First-principles data

Formula	Space group	System	lab value	Theory	Calculated band gap [eV]
GaAlN2	Pmn21	-	-	PBE	2.53
Pt2Si3	P63/mmc, #194	-	-	revPBE+SOC	0.00
TiVO4	Cmmm	+1.2% biaxial strain in the (100) plane	-	PBEsol	0.00
HfZrO4	R-3m, #166	-	-	HSE06@PBE	5.52
thortveitite-type Cd2V2O7	-	-	-	r2SCAN	2.86
Mo2Ru2CN3	P3m1, #156	-	-	TPSS	0.00
BiSb3Te6	-	two-dimensional crystal	-	HSE06	1.09
Be3In	P-6m2, #187	on the lattice of Be3Al	-	LDA+SOC	0.00
Ba2TiPbO6	Fm-3m, #225	-	-	PBE	1.60
Mg2CdZnSe4	Pm	-	-	PBE	1.43
WMoSe4	-	two-dimensional crystal, on the lattice of WMoS4	-	HSE06@PBE	1.86
TiGeO4	F-43m, #216	-	-	B3PW91	6.27
TiHf3C3N	R3m, #160	-	-	LDA	0.00
CdFe2O4	I41/amd, #141	+4.5% shear strain between [110] and [001]	CdFe2O4 (Fd-3m): band gap = 2.3 eV (n-type electrode)	HSE06	2.92
AlSc4N5	R-3m, #166	+1% biaxial strain in the (0001) plane	-	r2SCAN	0.52
Ta3Ga2	P4/mbm, #127	-	-	RPBE	0.00
In3GaS4	Cmmm, #65	-	-	revPBE	0.00
Zn2Sn2P3As	C2, #5	+1% biaxial strain in the (010) plane	-	HSE06@PBE	1.29
InSc3N4	P-6m2, #187	-	-	HSE06+D3(BJ)-ATM	2.19
AgCuCl2	R-3m, #166	-	-	r2SCAN	0.57
Fe4Ni	Fmmm	-2% biaxial strain in the (001) plane	-	PBEsol	0.00
ZnGeN2	P21/c, #14	+2% uniaxial strain along [100]	unstrained ZnGeN2 (Pna21): band gap = 3.2 eV	HSE06@PBE	2.72
GaAlSeS	P3m1, #156	+1.2% biaxial strain in the (0001) plane	-	HSE06@PBE	1.84
InAl3Sb4	Pmm2, #25	-	-	HSE06@PBE	1.39